{"formula": "Be5STe4", "sg": "Imm2", "xc": "DFT-PBEsol", "polycrystalline shear wave velocity [km s⁻¹]": 3.028, "elastic-constant Debye temperature TD [K]": 365.5}
{"formula": "AgPt7", "sg": "R-3m", "case": "at a pressure of 5 GPa", "xc": "DFT-PBEsol", "density of states within about 0.2 eV of the Fermi energy [states/eV per atom]": 1.508}
{"formula": "CrMoC2", "sg": "P-6m2", "xc": "MACE-MPA-0 (machine-learned potential)", "formation enthalpy [eV per atom]": 0.02}
{"formula": "Cr3NbZr2N6", "sg": "P3m1", "case": "using the Cr3NbTi2N6 cell parameters", "xc": "DFT-r2SCAN", "density of states within about 0.4 eV of the Fermi energy [states/eV per atom]": 0.438, "spin polarization ratio near the Fermi energy [%]": -14.29, "largest atomic spin magnetic moment [Bohr magnetons]": 2.161}